First-principles data

crystal & space group & case & theory & remark & result \\
\hline
rhombohedral BaCa6O17P4 & R-3m & - & r²SCAN & - & strongest infrared line 1033 cm-1; strongest infrared line's intensity 4427 km/mol; total infrared intensity 18111 km/mol; highest polar longitudinal frequency 1137 cm-1 \\
monoclinic Co3Se4O10Cl2 & C2/m & - & r²SCAN+U & - & mean phonon frequency (Co) 183 cm-1; mean phonon frequency (Se) 246 cm-1; mean phonon frequency (Cl) 186 cm-1; mean phonon frequency (O) 420 cm-1 \\
BaAs2O6 & C2/c & at 600 K & r²SCAN & - & lattice thermal conductivity (a) 2.0 W/(m K); lattice thermal conductivity (b) 1.8 W/(m K); lattice thermal conductivity (c) 3.1 W/(m K) \\
tetragonal AgGeBO4 & I-4 & - & r²SCAN & - & largest shear thickness coupling k2 1.9 %; largest clamped film e31f 0.51 C/m²; largest harvesting figure 3.9 GPa \\
monoclinic magnesium zinc oxide Mg2ZnO3 & Cc & - & r²SCAN & - & vibrational free energy (50 K) 70 meV/atom; vibrational free energy (100 K) 69 meV/atom; vibrational free energy (200 K) 62 meV/atom; vibrational free energy (298 K) 48 meV/atom; vibrational free energy (600 K) -30 meV/atom; vibrational free energy (1000 K) -189 meV/atom \\
hexagonal terbium copper tin sulfide Tb3CuSnS7 & P63 & at 600 kelvin & r²SCAN & - & lattice thermal conductivity within one 100 nm grain (a) 0.56 W/(m K); lattice thermal conductivity within one 100 nm grain (b) 0.56 W/(m K); lattice thermal conductivity within one 100 nm grain (c) 0.64 W/(m K) \\
rhombohedral lanthanum yttrium aluminum oxide LaY3Al4O12 & R32 & - & r²SCAN & has imaginary modes; without LO-TO splitting & highest zone-center phonon 773 cm-1 \\
monoclinic CoV2O10P2 & P21/c & at 300 kelvin & r²SCAN+U & - & cubic forces at classical thermal displacements percent of harmonic 14; four phonon percent of heat carrying phonons scattering 14; tunnelling percent of conductivity 13 \\
orthorhombic Rb2CrCl5·H2O & Pnma & - & HSE & - & electronic permittivity 2.70; refractive index 1.64; birefringence 0.058; reflectance below the gap 0.059; electronic polarisability 21.3 Å³ per formula unit \\
trigonal hafnium zirconium selenide HfZr2Se6 & P-3m1 & - & r²SCAN+rVV10 & - & mean on site force constant (Hf) 150 N/m; mean on site force constant (Zr) 145 N/m; mean on site force constant (Se) 115 N/m \\
CuInGeSe4 & I-4 & - & r²SCAN + spin-orbit coupling & The undoped crystal's own electrons and holes change the coefficient by 10 μV/K or more up to 10¹⁸ per cm³ at 900 K, and the second set's often at heavier doping and lower temperature too. Those values hang on the gap, and on giving electrons and holes the same relaxation time. r2SCAN usually makes a gap too narrow. HSE06 gives these bands a gap of 1.64 eV & undoped Seebeck coefficient (600 K) -608 μV/K; undoped Seebeck coefficient (900 K) -408 μV/K \\
marcasite LiO2 & Pnnm & - & r²SCAN & - & nearest neighbours (O–O) 1.32 Å; nearest neighbours (Li–O) 2.04 Å \\